Q: What does r²SCAN give for ScZrMn2Si2 [P21/c]?
A: The density is 5.11 g/cm³, the energy above competing phases is 0 meV/atom, the cohesive energy is 4.98 eV/atom and the states at Fermi level is 0.41 per eV per atom.

Q: What does r2SCAN+U give for Na$_{3}$Li$_{3}$Cu$_{5}$F$_{21}$ [P321, #150]?
A: The gain of a spin spiral over the lowest collinear order is 1.9 meV per magnetic atom, the twist of the spin spiral is 335 ° per nm, the period of the spin spiral is 11 Å and the angle from collinear of the spiral's nearest spins that turn is 56 °.

Q: What does r²SCAN give for W$_{7}$Mo [R$\bar{3}$m, #166]?
A: The magnetic moment is 0.00 μB/atom.

Q: What does r²SCAN give for Zn$_{7}$Be$_{7}$Se$_{10}$S$_{4}$ [Fdd2, #43]?
A: The bulk modulus is 76 GPa.

Q: What does r2SCAN+U give for LaCo$_{2}$AlO$_{5}$ [P4/n, #85]?
A: The largest atomic moment is 2.45 μB, the magnetisation is 0.00 T and the lead of parallel spins over the best other order is -40 meV per magnetic atom.

Q: What does r2SCAN+rVV10 give for Cr$_{2}$WSe$_{5}$ [P$\bar{3}$, #147] (remark: the magnetic order is undecided)?
A: The magnetisation is 0.43 T and the size of the spin polarisation at Fermi level is 71 %.

Task: estimate the r²SCAN result for MnCu2 [Cmme].
Answer: largest atomic moment 3.75 μB, magnetisation 0.00 T, size of the spin polarisation at Fermi level 0.00 % and lead of parallel spins over the best other order -140 meV per magnetic atom

Q: What does r2SCAN+U give for Li2Zn6FeGaO8(CO3)2 [Pc]?
A: The theoretical least direct gap is 1.95 eV.

Task: estimate the r²SCAN result for Hf$_{3}$GeSi [Cmmm, #65].
Answer: density 11.52 g/cm³, cohesive energy 6.33 eV/atom and states at Fermi level 0.619 per eV per atom

Q: What does r2SCAN+rVV10 give for Au3SbSe4 [C2/m] (no spin)?
A: The formation energy is -0.10 eV/atom.

Q: What does G0W0@r2SCAN give for AcS$_{2}$ [C2/m, #12]?
A: The least direct gap by G0W0 from r2SCAN is 2.71 eV and the excess of the least direct gap over the band gap by G0W0 from r2SCAN is 0.56 eV.

Task: estimate the r2SCAN+rVV10 result for GeNb$_{2}$O$_{7}$ [C2, #5].
Answer: magnetic moment 0.00 μB/atom